Calculated properties

According to transition-state theory on HSE06-D3(BJ)//r2SCAN+rVV10 with a ωB97M-V cluster correction, the reaction SiH2Cl2(g) → SiH2Cl* + Cl* (dissociative adsorption) at the two atoms of one dimer (bare Si and bare Si) on H-terminated Si(001)-(2×1) apart from the reaction site, with one Ge atom in the nearest equivalent top-layer site not bonded to the reaction site (slab model with a 2.36 nm² lateral cell) (remark: r2SCAN+rVV10 missed its lab check on barriers) has a log10(k/s⁻¹) from the adsorbed state at 800 °C of 11.4 and a log10(k/s⁻¹) from the adsorbed state at 1000 °C of 11.5.
At the transition-state theory on HSE06-D3(BJ)//r2SCAN+rVV10 with a ωB97M-V cluster correction level, the etch step (*O)3Si(NH2) + HF(g) + NH3(g) → (*O)2SiF(NH2) + *OH + NH3(g) (HF breaking the Si-O back bond, with NH3 as the proton's relay) on α-cristobalite SiO2(101) with 4.9 NH2 per nm² (simulation box with 1.63 nm² in-plane area) (remark: r2SCAN+rVV10 missed its lab check on barriers; the products lie above the transition state; the surface is metastable, as it has a lower form) shows a log10(k/s⁻¹) for barrier crossing from the adsorbed state at 25 °C of -5.6, a log10(k/s⁻¹) for barrier crossing from the adsorbed state at 250 °C of 1.7 and a log10(k/s⁻¹) for barrier crossing from the adsorbed state at 600 °C of 5.6.
At the transition-state theory on ωB97M-V//r2SCAN+rVV10 level, the reaction Si3H8(g) + H* → SiH3* + Si2H6(g) (exchange with a surface group; the molecule's Si atom gives one of its own H atoms to the leaving group, and takes the surface's) at a surface Si atom on H-covered Si(001)-2×1, strained by −3.0% in its plane (2.22 nm² cell) (remark: not checked against measurements; a higher saddle may lie on the way; a lower path may exist) shows a log10(k/s⁻¹) from the adsorbed state at 800 °C of 3.8 and a log10(k/s⁻¹) from the adsorbed state at 1000 °C of 5.3.